Simulation summary

Calculations on the band of the bend of OH bonded to B (mixed with the Si-O stretch of O bonded to B and Si; B-O stretch of O bonded to B and Si; the highest in wavenumber of 3 such; one mode per cell) at the reacting site before the step B-O-H* + Hf(NMe2)4 → B-O-Hf(NMe2)3* + HNMe2 (earlier: BCl3 binds at O-H and loses Cl as HCl, then H2O replaces the grafted group's Cl with OH, releasing HCl (twice)) on α-cristobalite SiO₂(101) surface with 4.9 single silanol groups per nm² (cell area 1.6 nm²) with r²SCAN+rVV10 (remark: such values missed their lab check in r2SCAN+rVV10) yield a harmonic frequency of 1102 cm^-1 and an ω_harm (D in place of H) of 1059 cm^-1. With HSE06 on r²SCAN geometries, we obtain for an O atom (bonded to 3 In; 3.24 Å from the defect) at two interstitial H from a split H2 (charge 0; as one H on metal and a hydroxyl; the metals nearest to either H are Zn at 1.6 Å, Zn at 1.7 Å, In at 2.6 Å, Zn at 2.6 Å and In at 2.6 Å) in amorphous indium zinc oxide with an atomic In:Zn ratio of 2:1 (remark: such values missed their lab check; a learned potential made the glass) a ¹⁷O C_Q of 4.98 MHz.